{"compound": "SmSbTe", "space_group": "P4/nmm", "system": "(100)-oriented surface, outermost layer a half layer of SmSbTe, subsurface SmSbTe", "method": "r²SCAN+rVV10", "surface relaxation Δz of the outer Sm atoms (relative to the slab center, outward positive) [Å]": -0.38, "surface relaxation Δz of the outer Sb atoms (relative to the slab center, outward positive) [Å]": -0.11, "surface relaxation Δz of the outer Te atoms (relative to the slab center, outward positive) [Å]": 0.10}
{"compound": "Cu₂HgGeSe₂S₂", "space_group": "C2", "system": "hydrogen interstitial (Hᵢ), optimal growth conditions for forming the defect", "method": "r²SCAN with HSE06 band edges", "defect formation energy with E_F halfway between the VBM and CBM [eV]": 1.28}